Relaxed structures from a DFT study of an O vacancy holding one H in amorphous In-Ta oxide (In:Ta = 5:1)

They can include metastable forms and reference structures, such as a clean host or a free molecule. Learned potentials proposed many of the starting structures, and made any amorphous part.

A periodic cell (In50O100Ta10), relaxed in r2SCAN:
160
Lattice="12.7483 0 0 0 12.7483 0 0 0 12.7483" pbc="T T T"
In 6.338 11.126 0.124
O 4.6 6.599 0.174
O 0.073 6.672 0.234
O 12.48 0.789 0.277
O 7.763 6.709 0.464
In 4.202 8.651 0.524
O 3.959 10.691 0.504
O 1.697 2.579 0.638
O 0.202 9.526 0.589
In 8.479 8.749 0.732
In 0.145 11.646 1.074
Ta 12.413 2.47 1.235
O 10.794 11.484 1.168
In 4.758 4.664 1.331
O 2.578 5.13 1.498
O 8.047 10.719 1.457
O 4.715 2.56 1.613
O 10.464 8.164 1.593
O 3.341 0.064 1.715
O 2.566 7.863 1.681
In 11.361 6.129 1.786
In 5.972 1.007 2.06
O 10.813 2.195 2.145
In 8.951 3.128 2.056
O 12.703 4.36 2.062
O 8.048 1.21 2.175
O 6.994 4.176 2.172
O 5.646 11.69 2.201
In 9.251 12.306 2.316
In 2.829 1.948 2.356
O 1.613 10.93 2.383
O 4.837 9.303 2.517
O 9.574 5.276 2.566
In 7.42 6.295 2.574
In 0.952 8.845 2.622
Ta 3.607 11.008 2.609
O 0.638 1.567 2.837
O 5.3 6.147 2.908
O 7.976 8.374 2.878
Ta 1.562 4.917 3.102
O 0.133 6.852 3.189
In 6.713 10.125 3.256
O 3.217 3.784 3.401
In 3.856 7.535 3.453
In 10.009 8.933 3.51
O 10.196 11.001 3.764
O 2.797 9.369 3.937
In 6.599 3.608 4.129
O 5.879 1.627 4.218
O 12.121 9.114 4.211
O 2.355 6.174 4.28
O 4.037 11.705 4.273
O 7.745 11.658 4.262
O 8.751 3.198 4.414
O 1.087 3.585 4.49
O 2.579 1.354 4.681
In 9.601 5.231 4.738
O 7.508 5.7 4.706
Ta 0.554 1.347 4.793
O 11.7 5.341 4.884
O 10.173 7.332 4.87
O 0.2 12.325 4.91
O 9.514 0.607 5.027
O 5.839 9.476 5.084
O 11.553 2.323 5.253
Ta 12.234 7.223 5.254
In 6.869 0.332 5.503
In 3.265 3.336 5.476
Ta 9.589 11.474 5.528
O 5.276 4.218 5.613
O 8.859 9.629 5.728
O 4.225 7.44 5.792
O 1.127 8.28 5.768
In 3.875 9.719 5.763
In 0.265 10.34 5.775
Ta 9.764 2.29 5.935
In 3.641 0.103 6.025
In 6.001 6.339 6.037
In 0.087 4.107 6.2
O 2.324 11.104 6.345
In 2.394 6.637 6.421
O 9.909 4.132 6.646
O 11.075 11.229 6.621
O 0.924 1.821 6.669
O 0.304 6.16 6.744
In 6.937 9.978 6.708
O 5.481 11.929 6.685
O 7.683 1.949 6.783
O 2.303 4.557 6.89
O 11.466 8.043 6.903
O 8.209 11.918 6.9
O 4.156 2.029 6.97
In 9.428 8.049 7.004
O 7.201 7.829 7.117
In 6.038 3.15 7.375
O 10.234 1.495 7.633
O 6.113 5.219 7.906
O 0.241 9.919 7.944
O 4.469 9.775 7.979
O 12.412 3.772 8.214
O 9.257 6.409 8.281
In 12.365 1.703 8.377
In 1.806 11.307 8.363
O 3.538 12.561 8.446
In 10.612 4.914 8.541
In 8.49 0.53 8.574
O 2.124 7.092 8.559
In 0.041 7.887 8.591
O 9.741 9.353 8.783
O 6.941 10.354 8.814
O 0.152 12.493 8.807
In 7.287 6.648 8.908
In 11.345 10.934 8.881
Ta 5.19 11.469 8.884
In 3.339 1.897 8.985
In 1.428 4.995 8.998
O 6.4 0.213 9.115
O 5.588 2.841 9.379
O 3.165 3.963 9.483
O 12.253 6.001 9.49
In 3.554 8.353 9.524
O 9.522 11.738 9.618
O 2.441 10.066 9.8
O 5.077 6.985 9.876
O 1.385 1.946 9.988
Ta 8.39 9.884 10.041
In 5.034 4.781 10.079
O 8.298 1.902 10.242
O 11.277 1.595 10.265
O 10.079 4.238 10.429
O 7.639 8.168 10.359
O 12.537 8.621 10.546
O 7.065 5.434 10.699
O 4.86 11.29 10.666
In 6.168 1.467 10.848
In 0.247 0.414 10.991
O 3.889 1.416 11.027
O 11.89 11.308 11.015
Ta 9.851 2.309 11.335
O 1.456 4.988 11.255
O 7.859 11.16 11.384
In 12.079 5.195 11.494
In 1.266 9.809 11.473
In 2.618 3.179 11.629
O 2.788 8.224 11.616
In 6.229 7.162 11.738
O 9.659 9.386 11.761
In 8.765 5.3 11.887
In 10.025 11.614 11.944
O 4.492 4.104 11.995
O 1.623 11.865 12.022
O 10.477 6.306 12.339
In 11.453 8.315 12.321
In 3.618 12.518 12.28
O 9.621 0.844 12.417
O 11.655 3.31 12.412
O 5.887 0.419 12.616
O 8.878 3.416 12.702
In 2.16 6.503 12.705
O 6.3 9.025 12.741

A periodic cell (HIn50O99Ta10, charge +1), relaxed in r2SCAN:
160
Lattice="12.7483 0 0 0 12.7483 0 0 0 12.7483" pbc="T T T"
In 2.197 6.533 0.043
O 4.589 6.59 0.139
In 6.325 11.141 0.127
O 0.091 6.603 0.208
O 12.491 0.798 0.311
O 7.749 6.719 0.45
In 4.227 8.662 0.512
O 3.97 10.694 0.506
O 0.194 9.505 0.613
O 1.728 2.587 0.66
In 8.465 8.749 0.741
In 0.121 11.634 1.083
O 10.772 11.502 1.221
Ta 12.436 2.48 1.263
In 4.824 4.668 1.31
O 2.645 5.117 1.531
O 8.039 10.723 1.455
O 4.702 2.569 1.624
O 10.469 8.131 1.614
O 3.334 0.057 1.711
O 2.6 7.893 1.681
In 11.4 6.107 1.85
In 5.978 1.02 2.038
In 8.943 3.142 2.034
O 10.821 2.271 2.142
O 0.015 4.371 2.108
O 8.054 1.224 2.159
O 6.989 4.169 2.153
O 5.645 11.707 2.207
In 2.841 1.922 2.402
O 1.617 10.934 2.375
In 9.217 12.293 2.393
O 9.542 5.299 2.537
O 4.857 9.318 2.52
In 7.422 6.302 2.555
Ta 3.614 11.023 2.616
In 0.986 8.868 2.651
O 0.653 1.63 2.869
O 5.32 6.157 2.864
O 7.983 8.38 2.887
Ta 1.633 4.895 3.14
O 0.185 6.921 3.176
In 6.725 10.138 3.254
O 3.216 3.751 3.444
In 3.911 7.563 3.444
In 10.016 8.918 3.513
O 10.187 10.967 3.812
O 2.805 9.382 3.946
In 6.571 3.589 4.103
O 5.871 1.607 4.201
O 2.43 6.204 4.235
O 7.768 11.683 4.235
O 12.101 9.101 4.276
O 4.023 11.717 4.289
O 8.724 3.218 4.425
O 1.132 3.634 4.65
O 11.616 5.411 4.613
O 2.576 1.348 4.659
In 9.529 5.278 4.714
O 7.473 5.714 4.69
Ta 0.554 1.287 4.825
O 0.192 12.264 4.827
O 9.538 0.597 4.997
O 10.154 7.38 4.953
O 5.869 9.562 5.101
O 11.533 2.221 5.234
Ta 12.244 7.215 5.238
In 6.799 0.287 5.492
In 3.211 3.352 5.524
O 5.287 4.191 5.598
Ta 9.571 11.448 5.569
O 4.29 7.497 5.74
O 1.111 8.265 5.791
O 8.853 9.635 5.828
In 3.9 9.779 5.755
In 0.269 10.347 5.787
Ta 9.659 2.235 5.922
In 12.386 4.064 5.986
In 3.572 0.123 6.055
In 5.983 6.298 6.059
In 2.458 6.69 6.35
O 2.303 11.101 6.368
O 0.434 5.954 6.504
O 10.099 4.137 6.55
O 11.068 11.254 6.645
O 0.966 1.609 6.693
O 7.672 1.982 6.746
O 5.416 11.965 6.709
In 6.924 9.906 6.779
O 8.167 11.966 6.888
O 4.081 2.034 7.002
O 2.783 4.72 7.024
O 11.518 7.765 7.025
In 9.473 8.022 7.046
O 7.224 7.778 7.131
In 5.977 3.131 7.359
O 10.18 1.524 7.64
O 6.111 5.188 7.925
O 0.19 9.906 7.938
O 4.487 9.783 7.985
O 12.436 3.735 8.06
O 9.281 6.338 8.282
In 12.369 1.674 8.369
In 1.767 11.314 8.381
In 10.671 4.889 8.546
O 2.103 7.125 8.5
O 3.498 12.565 8.486
In 8.464 0.52 8.6
In 1.442 4.949 8.639
In 0.097 7.91 8.671
O 9.746 9.332 8.802
O 6.939 10.385 8.837
O 0.102 12.458 8.85
In 7.318 6.604 8.91
In 11.323 10.924 8.922
Ta 5.164 11.501 8.887
In 3.263 1.921 9.016
O 6.372 0.25 9.133
O 5.439 2.848 9.351
O 12.437 5.881 9.526
In 3.545 8.354 9.505
O 9.495 11.728 9.619
O 2.976 4.035 9.718
O 2.379 10.022 9.78
O 1.317 1.922 9.937
O 5.058 6.982 9.859
In 4.985 4.815 10.04
Ta 8.385 9.885 10.058
O 11.255 1.613 10.249
O 8.256 1.942 10.237
O 7.635 8.16 10.335
O 10.123 4.255 10.431
O 12.518 8.605 10.59
O 7.06 5.426 10.693
O 4.817 11.307 10.665
In 6.108 1.528 10.857
In 0.207 0.416 11.01
O 3.832 1.426 11.053
O 11.846 11.308 11.069
Ta 9.823 2.316 11.311
O 7.849 11.16 11.398
In 12.066 5.193 11.504
In 1.268 9.794 11.502
H 1.599 5.003 11.617
O 2.785 8.217 11.617
In 2.722 3.189 11.739
In 6.225 7.165 11.712
O 9.643 9.382 11.781
In 8.766 5.329 11.878
O 4.636 4.052 11.983
In 9.989 11.609 12.004
O 1.599 11.853 12.02
O 10.479 6.334 12.31
In 3.591 12.503 12.277
O 9.623 0.861 12.398
O 11.742 3.34 12.412
In 11.435 8.31 12.361
O 5.867 0.435 12.606
O 8.912 3.446 12.686
O 6.301 9.03 12.722

A periodic cell (HIn50O99Ta10, charge +1), relaxed in HSE06:
160
Lattice="12.7483 0 0 0 12.7483 0 0 0 12.7483" pbc="T T T"
In 2.137 6.518 0.08
O 4.642 6.597 0.139
In 6.326 11.131 0.16
O 12.559 0.816 0.31
O 12.726 6.54 0.274
O 7.763 6.712 0.457
In 4.234 8.635 0.508
O 4.021 10.676 0.473
O 0.176 9.5 0.596
O 1.786 2.62 0.679
In 8.443 8.743 0.753
In 0.107 11.624 1.037
Ta 12.497 2.505 1.245
In 4.894 4.676 1.295
O 10.766 11.541 1.256
O 2.734 5.108 1.543
O 8.026 10.717 1.483
O 4.72 2.567 1.617
O 10.44 8.079 1.591
O 3.335 0.032 1.663
O 2.588 7.879 1.668
In 6.018 1.032 2.019
In 8.976 3.143 2.028
In 11.477 6.084 2.015
O 8.094 1.215 2.134
O 10.882 2.357 2.107
O 7.018 4.166 2.172
O 0.115 4.377 2.162
O 5.639 11.722 2.231
O 1.631 10.934 2.315
In 2.881 1.873 2.406
O 9.569 5.318 2.532
O 4.859 9.322 2.505
In 9.202 12.264 2.459
In 7.432 6.3 2.563
In 1.004 8.915 2.646
Ta 3.627 11.03 2.594
O 0.702 1.659 2.868
O 5.336 6.162 2.857
O 7.979 8.379 2.901
Ta 1.757 4.804 3.152
O 0.118 7.098 3.224
In 6.716 10.136 3.282
In 3.918 7.552 3.423
O 3.272 3.683 3.487
In 10.048 8.894 3.476
O 2.804 9.359 3.901
O 10.076 10.907 3.867
In 6.626 3.567 4.127
O 5.922 1.605 4.164
O 2.407 6.198 4.195
O 3.95 11.708 4.28
O 7.725 11.688 4.275
O 8.779 3.227 4.385
O 12.071 9.174 4.352
O 11.604 5.476 4.545
O 2.59 1.345 4.667
O 1.166 3.615 4.702
In 9.525 5.3 4.723
O 7.466 5.683 4.692
Ta 0.555 1.295 4.827
O 0.179 12.28 4.814
O 9.573 0.583 4.978
O 10.133 7.426 4.987
O 5.794 9.607 5.104
O 11.555 2.225 5.234
Ta 12.246 7.278 5.244
In 6.757 0.297 5.511
In 3.209 3.324 5.58
O 5.302 4.141 5.607
Ta 9.464 11.418 5.634
O 4.286 7.453 5.709
In 3.817 9.786 5.711
O 1.118 8.292 5.8
In 0.195 10.401 5.835
Ta 9.653 2.207 5.897
In 12.348 4.108 5.924
O 8.714 9.663 6.016
In 3.501 0.119 6.087
In 5.942 6.207 6.066
In 2.436 6.695 6.33
O 0.421 5.973 6.448
O 2.261 11.087 6.391
O 10.129 4.144 6.509
O 0.993 1.53 6.687
O 7.668 2.066 6.674
O 10.995 11.235 6.661
O 5.358 12.057 6.719
In 6.737 9.675 6.863
O 8.166 12.126 6.899
O 4.06 2.039 7.049
O 2.79 4.746 7.028
O 7.19 7.646 7.124
O 11.525 7.775 7.053
In 9.491 8.039 7.087
In 5.969 3.1 7.388
O 10.175 1.56 7.631
O 4.563 9.768 7.921
O 12.465 3.732 7.997
O 6.097 5.145 7.957
O 0.156 9.915 7.964
O 9.305 6.313 8.246
In 12.393 1.674 8.347
In 1.742 11.304 8.412
In 10.698 4.866 8.521
O 2.091 7.118 8.483
O 3.462 12.552 8.476
In 8.496 0.535 8.628
In 1.458 4.928 8.636
In 0.101 7.912 8.688
O 6.95 10.415 8.816
Ta 5.183 11.538 8.834
O 0.065 12.438 8.847
In 7.364 6.538 8.91
O 9.752 9.317 8.862
In 11.298 10.921 8.955
O 6.384 0.268 9.127
In 3.241 1.9 9.051
O 5.434 2.831 9.377
O 12.473 5.848 9.51
In 3.537 8.304 9.511
O 9.468 11.716 9.62
O 2.382 9.958 9.744
O 2.964 4.018 9.765
O 1.292 1.866 9.868
O 5.036 6.956 9.871
In 4.994 4.805 10.033
Ta 8.373 9.896 10.077
O 11.261 1.628 10.237
O 8.254 1.939 10.247
O 7.595 8.175 10.279
O 10.126 4.214 10.386
O 12.543 8.596 10.608
O 4.766 11.357 10.591
O 7.075 5.435 10.694
In 6.099 1.503 10.86
In 0.185 0.412 10.994
O 3.813 1.427 11.08
O 11.794 11.34 11.098
Ta 9.828 2.329 11.283
O 7.819 11.173 11.404
In 11.993 5.244 11.476
In 1.296 9.756 11.502
H 1.719 5.101 11.642
O 2.776 8.191 11.64
In 6.242 7.17 11.697
In 2.828 3.219 11.809
O 9.604 9.424 11.807
In 8.777 5.352 11.874
O 10.409 6.517 11.876
O 4.729 4.047 11.983
In 9.954 11.622 12.048
O 1.594 11.816 11.963
In 3.583 12.46 12.235
O 9.649 0.882 12.374
O 11.839 3.402 12.411
In 11.402 8.318 12.353
O 5.875 0.419 12.599
O 8.988 3.488 12.683
O 6.317 9.025 12.715

A periodic cell (In50O100Ta10), relaxed in HSE06:
160
Lattice="12.7483 0 0 0 12.7483 0 0 0 12.7483" pbc="T T T"
O 4.627 6.607 0.137
In 6.333 11.128 0.147
O 12.542 0.791 0.327
O 0.072 6.655 0.264
O 7.767 6.715 0.444
In 4.222 8.648 0.5
O 4.014 10.692 0.476
O 0.187 9.52 0.573
O 1.739 2.601 0.65
In 8.454 8.746 0.74
In 0.116 11.616 1.048
O 10.768 11.509 1.23
Ta 12.461 2.49 1.253
In 4.795 4.665 1.286
O 2.644 5.13 1.521
O 8.029 10.715 1.475
O 2.59 7.88 1.648
O 10.439 8.145 1.571
O 3.338 0.048 1.675
O 4.738 2.575 1.687
In 11.407 6.121 1.836
In 6.011 1.017 2.049
In 8.968 3.141 2.038
O 8.087 1.209 2.15
O 10.855 2.296 2.139
O 0.034 4.378 2.108
O 7.021 4.167 2.176
O 5.643 11.71 2.224
O 1.628 10.923 2.322
In 2.851 1.909 2.364
In 9.215 12.27 2.415
O 9.564 5.314 2.527
In 7.414 6.293 2.55
O 4.853 9.316 2.498
In 0.984 8.874 2.609
Ta 3.619 11.018 2.589
O 5.306 6.143 2.848
O 0.684 1.66 2.882
O 7.971 8.377 2.884
Ta 1.657 4.84 3.135
O 0.069 7.033 3.179
In 6.712 10.134 3.275
In 3.879 7.536 3.405
O 3.19 3.719 3.463
In 10.04 8.918 3.464
O 10.107 10.941 3.84
O 2.801 9.359 3.89
In 6.602 3.582 4.118
O 5.939 1.604 4.196
O 2.349 6.21 4.196
O 12.096 9.178 4.272
O 3.968 11.706 4.265
O 7.731 11.678 4.28
O 8.768 3.232 4.418
O 11.615 5.44 4.63
O 2.594 1.366 4.693
O 1.114 3.629 4.681
In 9.544 5.286 4.703
O 7.47 5.697 4.686
Ta 0.568 1.328 4.846
O 10.127 7.414 4.928
O 0.203 12.308 4.861
O 9.566 0.599 5.007
O 5.792 9.558 5.086
Ta 12.223 7.271 5.205
O 11.562 2.258 5.267
In 6.816 0.317 5.531
In 3.189 3.347 5.581
O 5.277 4.166 5.596
Ta 9.503 11.441 5.61
O 4.239 7.439 5.717
In 3.818 9.732 5.713
O 1.114 8.302 5.772
In 0.221 10.376 5.802
Ta 9.692 2.24 5.922
O 8.747 9.668 5.944
In 3.575 0.105 6.047
In 12.424 4.13 6.045
In 5.947 6.252 6.045
In 2.388 6.666 6.357
O 2.3 11.086 6.372
O 0.347 6.059 6.503
O 10.123 4.149 6.558
O 11.024 11.238 6.647
O 0.984 1.612 6.712
O 7.69 2.044 6.719
O 5.42 11.999 6.703
In 6.787 9.781 6.806
O 8.192 12.078 6.912
O 4.12 2.026 7.018
O 2.611 4.714 7.018
O 11.492 7.918 6.964
O 7.175 7.714 7.112
In 9.457 8.04 7.051
In 5.995 3.129 7.38
O 10.204 1.551 7.644
O 6.107 5.176 7.913
O 4.553 9.759 7.938
O 0.185 9.938 7.952
O 12.484 3.764 8.112
O 9.262 6.344 8.243
In 12.41 1.708 8.385
In 1.771 11.306 8.384
In 10.664 4.9 8.547
O 2.08 7.126 8.512
O 3.503 12.539 8.459
In 8.515 0.544 8.624
In 0.052 7.913 8.631
O 9.762 9.322 8.84
O 6.964 10.386 8.813
In 1.483 4.984 8.89
In 7.312 6.577 8.899
In 11.328 10.942 8.934
Ta 5.198 11.5 8.852
O 0.124 12.477 8.856
In 3.31 1.863 9.02
O 6.407 0.227 9.123
O 5.609 2.84 9.395
O 12.312 5.968 9.448
In 3.547 8.311 9.505
O 3.148 3.913 9.552
O 9.495 11.714 9.615
O 2.414 9.993 9.745
O 5.053 6.946 9.869
O 1.371 1.907 9.998
In 5.03 4.761 10.082
Ta 8.397 9.881 10.059
O 11.297 1.629 10.249
O 8.31 1.9 10.268
O 7.615 8.167 10.296
O 10.098 4.232 10.408
O 12.529 8.633 10.569
O 4.818 11.317 10.614
O 7.083 5.437 10.702
In 6.156 1.463 10.855
In 0.212 0.412 11.016
O 3.884 1.409 11.046
O 11.821 11.342 11.07
Ta 9.876 2.331 11.327
O 1.493 5.026 11.259
O 7.858 11.153 11.408
In 12.132 5.21 11.486
In 1.296 9.77 11.475
In 2.622 3.204 11.637
O 2.795 8.211 11.613
In 6.243 7.167 11.705
O 9.633 9.377 11.778
In 8.794 5.32 11.878
O 4.528 4.076 11.998
In 9.979 11.609 12.017
O 1.615 11.825 11.973
O 10.506 6.326 12.249
In 3.599 12.492 12.247
In 11.439 8.302 12.328
O 9.685 0.866 12.393
O 11.723 3.334 12.419
O 5.903 0.417 12.615
O 8.923 3.446 12.692
In 2.163 6.497 12.733
O 6.312 9.027 12.711

A periodic cell (In50O100Ta10), relaxed in r2SCAN:
160
Lattice="12.7483 0 0 0 12.7483 0 0 0 12.7483" pbc="T T T"
O 4.609 6.596 0.147
In 6.339 11.131 0.117
O 0.084 6.666 0.248
O 12.495 0.793 0.306
O 7.768 6.714 0.448
In 4.217 8.653 0.507
O 3.976 10.694 0.499
O 1.721 2.579 0.641
O 0.208 9.526 0.59
In 8.479 8.75 0.727
In 0.139 11.639 1.076
O 10.79 11.486 1.199
Ta 12.435 2.48 1.255
In 4.786 4.67 1.303
O 2.611 5.13 1.511
O 8.054 10.723 1.451
O 10.466 8.151 1.586
O 3.362 0.066 1.711
O 4.731 2.578 1.667
O 2.591 7.875 1.665
In 11.391 6.119 1.811
In 8.957 3.139 2.043
In 5.985 1.007 2.057
O 12.745 4.365 2.094
O 8.061 1.222 2.174
O 10.828 2.235 2.156
O 7.005 4.178 2.159
O 5.658 11.692 2.201
In 2.842 1.936 2.374
O 1.63 10.939 2.369
In 9.243 12.303 2.354
O 9.561 5.291 2.535
O 4.856 9.306 2.508
In 7.422 6.301 2.554
In 0.978 8.861 2.614
Ta 3.623 11.011 2.606
O 0.664 1.622 2.869
O 5.31 6.145 2.882
O 7.985 8.379 2.874
Ta 1.613 4.892 3.129
O 0.147 6.927 3.171
In 6.728 10.133 3.254
O 3.2 3.762 3.439
In 3.879 7.545 3.435
In 10.026 8.937 3.488
O 10.194 10.99 3.788
O 2.808 9.378 3.926
In 6.569 3.603 4.103
O 5.893 1.612 4.217
O 2.381 6.198 4.247
O 12.118 9.135 4.228
O 4.044 11.707 4.273
O 7.765 11.676 4.25
O 8.738 3.219 4.436
O 1.117 3.621 4.627
O 2.598 1.356 4.673
In 9.564 5.263 4.711
O 11.653 5.387 4.675
O 7.49 5.711 4.692
Ta 0.575 1.317 4.829
O 10.155 7.37 4.893
O 0.209 12.293 4.862
O 9.555 0.607 5.008
O 5.853 9.505 5.08
Ta 12.236 7.234 5.209
O 11.564 2.266 5.257
In 6.852 0.317 5.507
In 3.208 3.353 5.542
O 5.27 4.206 5.599
Ta 9.59 11.461 5.552
O 4.242 7.464 5.761
O 1.127 8.282 5.768
O 8.851 9.645 5.785
In 3.885 9.729 5.753
In 0.276 10.343 5.778
Ta 9.719 2.26 5.929
In 3.632 0.108 6.029
In 5.985 6.324 6.038
In 12.519 4.101 6.094
In 2.406 6.649 6.393
O 2.332 11.102 6.352
O 10.103 4.141 6.579
O 0.337 6.068 6.576
O 11.081 11.242 6.636
O 0.98 1.672 6.7
In 6.921 9.948 6.735
O 5.473 11.933 6.693
O 7.706 1.982 6.763
O 11.491 7.955 6.932
O 8.207 11.964 6.895
O 4.149 2.019 6.983
O 2.536 4.658 7.009
In 9.449 8.036 7.012
O 7.207 7.812 7.114
In 6.021 3.148 7.358
O 10.221 1.521 7.642
O 6.119 5.208 7.898
O 0.234 9.922 7.941
O 4.5 9.769 7.979
O 12.463 3.759 8.158
O 9.251 6.354 8.237
In 12.397 1.697 8.385
In 1.801 11.314 8.367
O 2.098 7.119 8.535
O 3.543 12.549 8.463
In 8.501 0.529 8.595
In 10.647 4.907 8.551
In 0.052 7.901 8.614
O 9.762 9.334 8.794
O 6.962 10.365 8.819
O 0.144 12.478 8.84
In 1.471 4.977 8.928
In 7.298 6.632 8.897
In 11.354 10.928 8.909
Ta 5.197 11.471 8.893
In 3.334 1.881 8.995
O 6.407 0.216 9.121
O 5.607 2.839 9.368
O 3.168 3.927 9.546
O 12.289 5.984 9.46
In 3.551 8.344 9.512
O 9.527 11.726 9.616
O 2.445 10.062 9.791
O 5.076 6.973 9.861
O 1.381 1.927 9.988
Ta 8.407 9.88 10.046
In 5.045 4.771 10.072
O 11.289 1.604 10.264
O 8.309 1.901 10.252
O 7.65 8.161 10.339
O 10.102 4.234 10.425
O 12.538 8.634 10.556
O 7.08 5.432 10.69
O 4.877 11.285 10.676
In 6.168 1.482 10.854
In 0.241 0.416 11.011
O 3.896 1.41 11.032
O 11.877 11.315 11.051
O 1.481 5.008 11.249
Ta 9.865 2.314 11.338
O 7.869 11.16 11.387
In 12.114 5.199 11.488
In 1.284 9.806 11.479
In 2.633 3.192 11.636
O 2.796 8.224 11.609
In 6.238 7.163 11.717
O 9.662 9.382 11.763
In 8.784 5.312 11.876
O 4.546 4.07 11.996
In 10.014 11.611 11.978
O 1.627 11.861 12.022
O 10.499 6.314 12.305
In 11.46 8.309 12.331
In 3.617 12.519 12.28
O 9.644 0.852 12.423
O 11.684 3.323 12.426
O 5.901 0.43 12.621
O 8.892 3.429 12.693
In 2.172 6.502 12.714
O 6.31 9.026 12.724

A periodic cell (HIn50O99Ta10, charge -1), relaxed in r2SCAN:
160
Lattice="12.7483 0 0 0 12.7483 0 0 0 12.7483" pbc="T T T"
In 2.252 6.505 0.067
In 6.353 11.153 0.082
O 12.559 0.887 0.211
O 4.728 6.462 0.44
O 7.792 6.695 0.487
O 3.905 10.672 0.496
O 1.728 2.741 0.634
In 4.291 8.627 0.597
O 0.215 9.532 0.553
In 8.476 8.743 0.719
In 0.069 11.688 0.94
Ta 12.398 2.547 1.175
O 10.747 11.608 1.297
O 4.514 2.736 1.366
O 8.068 10.726 1.427
O 10.504 8.201 1.498
In 11.37 6.168 1.624
O 3.492 0.19 1.696
O 2.586 7.939 1.71
O 2.518 5.307 1.763
In 5.833 1.059 1.95
In 8.939 3.114 1.958
O 12.637 4.42 2.018
In 4.718 4.793 1.964
O 7.951 1.243 2.133
O 10.822 2.213 2.08
O 5.656 11.673 2.14
O 1.639 11.06 2.248
O 6.869 4.228 2.311
In 2.729 1.985 2.403
O 9.601 5.306 2.48
In 9.16 12.333 2.502
In 7.509 6.287 2.643
In 0.954 8.979 2.567
O 4.802 9.323 2.555
Ta 3.612 11.063 2.586
O 0.597 1.571 2.784
O 8.014 8.382 2.883
O 0.143 6.91 3.034
Ta 1.364 5.001 3.231
In 6.69 10.106 3.248
O 3.242 3.852 3.429
O 5.351 6.355 3.355
In 10.11 8.918 3.427
In 3.708 7.622 3.578
O 2.727 9.504 3.926
O 10.112 10.917 3.854
O 5.784 1.639 4.058
O 12.206 9.157 4.136
O 8.972 3.196 4.184
O 7.691 11.663 4.238
O 4.053 11.781 4.233
In 6.854 3.471 4.29
O 2.152 6.227 4.449
O 1.084 3.526 4.489
O 2.555 1.344 4.617
In 9.811 5.221 4.638
Ta 0.525 1.305 4.744
O 7.675 5.633 4.735
O 9.544 0.566 4.847
O 11.987 5.348 4.788
O 10.29 7.313 4.767
O 0.205 12.274 4.859
O 5.723 9.52 5.061
O 11.561 2.248 5.181
Ta 12.395 7.281 5.209
In 6.759 0.335 5.417
In 3.31 3.309 5.428
O 5.316 4.231 5.512
Ta 9.529 11.466 5.622
Ta 9.772 2.242 5.793
In 5.975 6.351 5.814
O 4.136 7.465 5.84
O 1.202 8.343 5.775
In 3.764 9.687 5.823
In 0.188 10.347 5.832
O 8.731 9.686 5.895
In 3.605 0.102 6.004
O 7.573 2.205 6.266
In 0.255 4.142 6.308
O 2.327 11.152 6.397
O 9.982 4.094 6.48
O 0.878 1.722 6.629
O 11.055 11.235 6.613
In 2.433 6.533 6.654
O 11.509 8.183 6.731
O 5.471 11.985 6.704
O 0.302 6.226 6.825
In 6.756 9.91 6.755
O 4.133 1.989 6.896
O 2.361 4.441 6.873
In 9.469 8.048 6.943
O 8.192 12.161 6.886
O 7.063 7.814 7.021
In 6.005 3.195 7.258
O 10.101 1.461 7.538
O 5.971 5.254 7.869
O 9.062 6.309 7.947
O 4.591 9.813 7.989
O 0.291 9.9 7.955
In 12.221 1.546 8.217
O 12.242 3.683 8.171
In 10.509 4.947 8.425
In 1.819 11.314 8.42
In 0.097 7.807 8.513
O 3.571 12.576 8.55
O 2.187 7.341 8.558
In 8.553 0.42 8.728
In 7.21 6.718 8.811
O 9.774 9.247 8.817
O 7.029 10.45 8.788
Ta 5.244 11.566 8.948
O 0.079 12.381 8.896
In 3.4 1.938 9.003
O 6.442 0.264 9.218
O 5.505 2.757 9.164
In 11.488 10.67 9.23
O 11.658 6.389 9.425
In 3.639 8.417 9.534
O 1.288 1.894 9.622
O 3.153 3.932 9.744
O 9.63 11.642 9.661
In 1.087 4.029 9.759
In 5.094 4.769 9.886
O 2.576 10.153 9.875
O 5.062 6.968 9.962
Ta 8.42 9.859 10.032
O 11.26 1.619 10.19
O 8.315 1.967 10.191
O 7.576 8.201 10.325
O 10.006 4.262 10.351
O 12.541 8.918 10.437
O 7.156 5.518 10.572
O 4.968 11.259 10.731
In 0.242 0.475 10.941
In 6.221 1.808 10.95
O 3.812 1.421 11.069
In 12.015 5.276 11.244
Ta 9.893 2.375 11.308
O 11.838 11.423 11.303
O 7.881 11.161 11.382
In 1.434 9.799 11.545
O 5.399 3.7 11.689
O 2.914 8.213 11.68
O 9.662 9.377 11.746
In 8.772 5.33 11.834
In 6.221 7.05 11.787
H 2.757 5.007 11.891
O 1.639 11.909 11.948
In 9.912 11.645 12.094
In 3.422 3.185 12.204
In 11.491 8.351 12.192
In 3.646 12.474 12.23
O 10.505 6.322 12.317
O 9.601 0.915 12.373
O 11.526 3.327 12.39
O 5.887 0.477 12.584
O 8.787 3.449 12.652
O 0.167 6.671 12.716
O 6.309 8.995 12.73
